DFT results

With LAK on r2SCAN geometries, we obtain for an O atom (bonded to 2 In and 2 Zn; 3.54 Å from the defect) at an O vacancy with one H 3.4 Å away (charge -1; as H on metal; the missing O was bonded to 3 In and 1 Zn; the metals nearest to the vacant site are In at 1.7 Å, In at 2.0 Å, In at 2.4 Å, In at 2.5 Å and Zn at 3.7 Å) in amorphous indium zinc oxide with an atomic In:Zn ratio of 5:1 (remark: such values missed their lab check; a learned potential made the glass; the structure isn't a minimum in HSE06; it may ionize in a larger cell; metals trap two of the electrons, and in HSE06 such forms are almost never as stable as charge +1) a nuclear quadrupole coupling constant C_Q of ¹⁷O of -1.92 MHz.

With r2SCAN+rVV10, we obtain for an O vacancy near the interface of amorphous Al2O3 on amorphous SiO2 (0.9 Å into the amorphous SiO2 from interface 1, total charge 0, reaction: Si-Si + a free H atom → Si• + H-Si, or a bridge of H) (remark: one path at one site in one model; not checked against measurements) an activation energy of the reverse reaction of 0.38 eV.

Calculations on a single interstitial Na atom in a-Y2O3 (charge q = +1, E_F − E_VBM = E_g/2, mean of the per-cell minimum-energy sites) with r2SCAN+rVV10 on r2SCAN geometries (remark: not checked against measurements; a learned potential made the glass; the glass settled further in some cells) yield a solution energy relative to bulk Na of -1.64 eV.

Calculations on an yttrium atom occupying a cobalt lattice site (Y_Co) in CoSi2 (space group Fm-3m) (chemical-potential range limited by precipitation of the pure elements or by vacancies forming spontaneously, without other compounds as competing phases) with r2SCAN (remark: not checked against measurements) yield a dissolution energy of Y from bulk Y (Co-rich) of 3.91 eV and a dissolution energy of Y from bulk Y (Si-rich) of 2.68 eV.

With LAK on r2SCAN geometries, we obtain for a Zn atom (bonded to 4 O; to 5 O without the defect; 3.42 Å from the defect) at interstitial H (charge -1; as a hydroxyl; nearest metals Zn at 2.3 Å, Zn at 2.5 Å, Zn at 2.8 Å, Zn at 3.0 Å and Zn at 3.4 Å) in amorphous gallium zinc oxide with an atomic Ga:Zn ratio of 1:5 (remark: such values missed their lab check; a learned potential made the glass; metals trap two of the electrons, and in HSE06 such forms are almost never as stable as charge +1; includes a lasting rearrangement of the glass) a ⁶⁷Zn quadrupolar coupling constant C_Q of -20.3 MHz.

Calculations on Ar trapped at a vacancy of Mo in Mo3Si (space group Pm-3n) with r2SCAN (remark: not checked against measurements; the small cell strains the interstitial, raising its energy) yield a base-10 logarithm of the number of vacancies per host atom needed to bind half of the argon atoms at 100 °C of -94.9, a base-10 logarithm of the number of vacancies per host atom needed to bind half of the argon atoms at 400 °C of -52.7 and a base-10 logarithm of the number of vacancies per host atom needed to bind half of the argon atoms at 800 °C of -33.2.

With HSE06 on r2SCAN geometries, we obtain for a Ga atom (bonded to 4 O; 2.97 Å from the defect) at interstitial H (charge -1; as a hydroxyl; nearest metals Ga at 2.4 Å, In at 2.5 Å, Ga at 2.7 Å, Zn at 2.7 Å and In at 2.7 Å) in a-InGaZnO (In:Ga:Zn = 2:1:1) (remark: such values missed their lab check; a learned potential made the glass; metals trap two of the electrons, and in HSE06 such forms are almost never as stable as charge +1; includes a lasting rearrangement of the glass) a ⁷¹Ga quadrupolar coupling constant C_Q of -18.4 MHz.

Calculations on the aqueous cleavage of the Ge-O bond of Ge(OH)-OGeOH (a cluster model of GeO) by water (3 further explicit waters, in pure water, associative path) with B3LYP-D4/C-PCM (remark: this method missed its lab check) yield a ΔG at 25 °C from the lower to the upper of the two points defining the ωB97M-V barrier of 32.7 kJ/mol.

With BEEF-vdW on rev-vdW-DF2 geometries, we obtain for an ordered monolayer of the amine C12H27N (R-NH2 → RNH2*, R = dodecyl) on bare Ti(0001) (3.85 molecules per nm², 2 per cell) (remark: not checked against measurements; r2SCAN+rVV10's magnetism here may be an artefact) a substrate work function before coating of 4.53 eV.

With r2SCAN, we obtain for an O atom (bonded to 2 In and 1 Ga; 2.68 Å from the defect) at interstitial H (charge -1; as H on metal; nearest metals Zn at 1.8 Å, In at 1.9 Å, Ga at 2.6 Å, Ga at 3.0 Å and In at 3.0 Å) in a-InGaZnO (In:Ga:Zn = 3:2:1) (remark: not checked against measurements; a learned potential made the glass; usually not the lowest form at this charge; without the cell's charged background, about 0.2 eV higher per unit of positive charge; with the core hole its sign may differ) an initial-state O 1s core-level binding energy shift relative to the O average in the defect-free film of -0.35 eV and an initial-state O 1s core-level binding energy shift relative to the same atom in the defect-free structure of 0.05 eV.

With r2SCAN+rVV10 on rev-vdW-DF2 geometries, we obtain for an ordered monolayer of the thiol C12H26S (R-SH → RS* + H*, R = dodecyl, H* on a surface anion) on clean MgO(100) surface (remark: not checked against measurements; a small difference, which magnifies errors; at one density or more, protons moved, so the layer isn't quite the equation's product) a ΔE_rxn per additional molecule for a coverage change from 3.25 to 3.79 nm⁻² (exothermic if negative) of -0.7 eV and a ΔE_rxn per additional molecule for a coverage change from 3.79 to 4.55 nm⁻² (exothermic if negative) of -2.2 eV.

With r2SCAN with semicore states, we obtain for a Ga atom (bonded to 5 O at 1.82 to 2.22 Å) in amorphous indium gallium oxide with an atomic In:Ga ratio of 3:1 (non-defective cell, melt-quench realization 7) (remark: such values missed their lab check; a learned potential made the glass) a ⁷¹Ga quadrupolar coupling constant C_Q of 16.8 MHz.

With r2SCAN+rVV10//rev-vdW-DF2, we obtain for Al(CH3)2 adsorbed on Al-terminated RuAl(100) precovered with 2.5 acac per nm² (1.61 nm² cell, acac: acetylacetonate) (remark: the same calculation in rev-vdW-DF2 missed its lab check on clean surfaces) a formation energy relative to Al(s), CH4(g) and H2(g) of 0.51 eV.

Calculations on InP (F-43m) with a substitutional mercury concentration of 1.2×10²¹ cm⁻³ (6.25% of the indium sublattice) (periodic impurity array (q = 0), undoped r2SCAN+rVV10 latt. params., w/o SOC) with HSE06 on r2SCAN geometries (remark: not checked against measurements) yield an E_V − E_F of 0.256 eV and a height of the conduction-band minimum (CBM) above the Fermi energy of 1.501 eV.

Calculations on (In, La) co-doped layered hexagonal AlN with 4.17% In and 4.17% La on the cation sites, layers held flat (fully relaxed, single Al44In2La2N48 SQS) with r2SCAN (remark: not checked against measurements) yield an energy relative to the wurtzite-type (B4) structure of 283.3 meV per formula unit.

With HSE06 on r2SCAN+rVV10 geometries, we obtain for wurtzite ZnO with Hf on 4.17% of the cation sites and compensating vacancies on 4.17% of the cation sites (stress-free, one quasi-random Zn44Hf2O48 cell, uniform polarization reversal through the layered hexagonal structure) (remark: not checked against measurements) a switching barrier E_b of 87.3 meV per formula unit.

With r2SCAN, we obtain for tellurium-doped BP (F-43m) with a dopant concentration of 6.7×10²⁰ atoms/cm³ (1.56% of the phosphorus replaced) (host at its undoped r2SCAN lattice constants, with an ordered array of neutral impurities) (remark: the same calculation in HSE06 missed its lab check) a [m_opt(SOC) − m_opt(no SOC)]/m_opt(no SOC) for the rigid-band pristine host with the same number of electrons of 0.0 %.

Calculations on brittle cleavage parallel to the (001) crystallographic plane of FeNi (space group P4/mmm) (CuAu-type (L1_0), complementary Ni and Fe terminations, layers 1.77 Å apart before cleavage) with r2SCAN on rescaled PBEsol geometries (remark: not checked against measurements) yield an ideal work of separation to form two surfaces relaxed with (1×1) periodicity of 5.30 J/m2, a rigid decohesion energy (sum over both surfaces, no relaxation) of 5.35 J/m2 and a critical cleavage stress σ_c for rigid separation, estimated at the PBEsol peak-stress opening of 35.6 GPa.

With r2SCAN+rVV10, we obtain for ZrO2 (polar orthorhombic, Pca2_1) with Ca on 3.12% of cation sites and O-site vacancies of which 1.56% of O sites are compensating and 3.12% uncompensated (σ = 0, one Zr31CaO61 SQS supercell, coherent polarization reversal with polar/spacer layer exchange) (remark: this method missed its lab check; an electronic state is unsure; real films switch at far lower fields) an E_c,int from the path's maximum slope, forward direction of 7.1 MV/cm and an intrinsic coercive field from the maximum slope of the switching path, backward of 4.5 MV/cm.

With r2SCAN, we obtain for a free-standing 3.02 nm thick (0001) film of MoP (space group P-6m2) (19 atomic layers, both faces Mo-terminated, with 5.5 O atoms/nm² adsorbed in an ordered layer on the top face, 300 K, current along [11-20], by projection on atomic spheres) a proportion of the total ballistic conductance G_bal in atomic plane 12 from the top (a plane of phosphorus) of 0.5 %, a proportion of the total ballistic conductance G_bal in atomic plane 13 from the top (a plane of molybdenum) of 8.5 %, a proportion of the total ballistic conductance G_bal in atomic plane 14 from the top (a plane of phosphorus) of 0.5 %, a proportion of the total ballistic conductance G_bal in atomic plane 15 from the top (a plane of molybdenum) of 8.9 %, a proportion of the total ballistic conductance G_bal in atomic plane 16 from the top (a plane of phosphorus) of 0.5 % and a proportion of the total ballistic conductance G_bal in atomic plane 17 from the top (a plane of molybdenum) of 12.0 %.

With transition-state theory with Eckart tunneling on ωB97M-V//ωB97X-D3(BJ), we obtain for the gas-phase exchange Ru(CH2CHCH2)2(cod) + BH3 = RuH(CH2CHCH2)(cod) + BH2CH2CHCH2 (cod: 1,5-cyclooctadiene) (remark: not checked against measurements; one step's saddle wasn't found in DFT) a log10 of the fraction of collisions leading to reaction at 100 °C (high-pressure limit) of -10.9, a log10 of the fraction of collisions leading to reaction at 200 °C (high-pressure limit) of -9.5, a log10 of the fraction of collisions leading to reaction at 300 °C (high-pressure limit) of -8.6 and a log10 of the fraction of collisions leading to reaction at 400 °C (high-pressure limit) of -8.0.

Calculations on the reaction Na-O + H2 → Na-H + H-O of one molecule with one Na-O bond in amorphous Na2Si2O5 (at one 2.41 Å bond picked for a low transition state, with the attacked Na bonded to 4 O, and the leaving O to 1 Si and 4 Na at angles of 76°, 89°, 112° and 137° to the bond) with r2SCAN+rVV10 (remark: barely checked against measurements; a learned potential made the glass; other bonds change too; probably about 0.2 eV too low, to judge by coupled cluster on molecules; the search is unsure in glasses with a metal) yield an E_TS (vs. free gas + empty glass) of 1.42 eV.

Calculations on the reaction RuCp2* → Ru(cyclo[CCHCHCHCH])(Cp)* + H* on Ru(0001) precovered with 3.8 CO per nm² (supercell area of 1.59 nm²) with r2SCAN+rVV10//rev-vdW-DF2 (remark: the same calculation in rev-vdW-DF2 missed its lab check on clean surfaces' barriers) yield a transition-state energy relative to the adsorbed reactant of 0.37 eV and a ΔE_TS relative to the clean surface (gas-phase reference for both) of -0.26 eV.

With HSE06, we obtain for an arsenic atom occupying a silicon lattice site complexed with a beryllium atom occupying a silicon lattice site (As_Si–Be_Si) in 4H-SiC (4H polytype, charge 0, spin 1/2, on the hexagonal site of Si and the quasi-cubic site of Si, about C1 symmetry, nucleus: Si with 4 C at 1.86 to 1.90 Å, 1.86 Å from the atom with the most spin, the 2nd highest in isotropic coupling's size of 3 such) a site spin magnetisation (Voronoi-cell integration) of 0.006 electrons, a site-projected net spin of s character (PAW sphere) of -0.003 electrons, a net p-electron spin within the atom's projector augmented-wave sphere of -0.006 electrons and a d contribution to the site's PAW-sphere spin magnetisation of 0.009 electrons.

With rev-vdW-DF2, we obtain for inward migration of F at the IrSi(011) surface with Si termination (axes b < a < c, the most weakly bound atom of an adsorbed layer of 5.1 F atoms/nm² (4 per cell), with the others left on the surface, from its most stable site on the surface to that up to 2.15 Å deep) (remark: not checked against measurements; a lower route may have been missed) an overall barrier height excluding zero-point energy of 5.44 eV, a ZPE correction to the activation energy of -0.02 eV and a frequency factor at 300 °C of 1.3e+12 s⁻¹.

With HSE06, we obtain for O on N's site with added H near the interface of Si3N4 on the polar faces of GaN (6.0 Å into the GaN from interface 2, the N face, (000-1), of GaN against Si3N4) (remark: one site in one model; not checked against measurements) a binding energy with respect to atomic H (positive = exothermic binding), q = +1 → +1 of -0.61 eV, a binding energy of H in the p-type limit (E_F at the GaN VBM, free-atom reference, positive if bound) of 3.39 eV, a BE w.r.t. free H atom (positive = bound, midgap E_F in GaN) of 1.78 eV and a binding energy with respect to free atomic hydrogen for a Fermi level at the GaN conduction-band edge (positive means favourable) of 1.33 eV.

Calculations on ZrN (space group Fm-3m) (biaxial tension, ε_xx = ε_yy, σ_zz = 0, z ⊥ (100)) with PBEsol yield a mean in-plane true stress σ_∥ (biaxial ε = 0.8%) of 4.86 GPa, a mean in-plane true stress σ_∥ (biaxial ε = 2%) of 11.3 GPa, a mean in-plane true stress σ_∥ (biaxial ε = 4%) of 20.1 GPa, a mean in-plane true stress σ_∥ (biaxial ε = 6%) of 26.6 GPa and a mean in-plane true stress σ_∥ (biaxial ε = 8%) of 31.2 GPa.

Calculations on the band of the rock of CH3 bonded to In (the highest in wavenumber of 3 such; one mode per cell) at the reacting site after the step InMe3 → InMe2* + Me* on bare Rh(111) (1.0 nm² cell) with rev-vdW-DF2 (remark: not checked against measurements; the product may have lower forms) yield an IR intensity per cell with the field normal to the surface of 28 km/mol.

Calculations on a palladium interstitial defect (Pd_i) in sphalerite (ZnS) (ground-state configuration along the migration path) with HSE06 (remark: not checked against measurements) yield a relaxation volume ΔV_rel of the 0 charge state of 10.4 Å³.

Calculations on an O atom (bonded to 3 Ga and 1 Zn; 3.07 Å from the defect) at an O vacancy holding one H (charge +1; as H on metal; the missing O was bonded to 1 Ga and 3 Zn; nearest metals Zn at 1.9 Å, Zn at 1.9 Å, Ga at 2.4 Å, Zn at 3.0 Å and Ga at 3.4 Å) in a-InGaZnO (In:Ga:Zn = 1:3:2) with r2SCAN (remark: such values missed their lab check; a learned potential made the glass) yield a nuclear quadrupole coupling constant C_Q of ¹⁷O of 2.35 MHz and a quadrupolar asymmetry of 0.57.

Calculations on a short-circuited TiN(111)/Hf0.5Zr0.5O2(001)/TiN(111) capacitor with a polar Pca2_1 film and Ti-terminated electrodes (8 cation planes thick, ordered alloy, rock-salt TiN strained to fit the film, abrupt single-domain model, polarization counted from cubic fluorite, with Hf in place of all the outermost cations at its top interface, polarized away from the top interface) with RPBE on r2SCAN+rVV10 geometries (remark: not checked against measurements; the film became distorted at an interface; the reference film became distorted at an interface) yield an n-type Schottky barrier shift at the top interface with respect to the stoichiometric case of -0.10 eV.

Calculations on vacancy-mediated zinc diffusion in Ru2Al3 (space group I4/mmm) (Al-site substitutional–vacancy pair, vacancy also on the Al site) with PBEsol on r2SCAN geometries (remark: not checked against measurements; an upper bound; activation energies built on it missed their lab check) yield an activation energy for migration within the (001) plane of 0.81 eV, an E_m (3D), upper bound of 3.08 eV and a highest saddle-point energy for solute jumps, relative to the most stable solute–vacancy pair of 0.44 eV.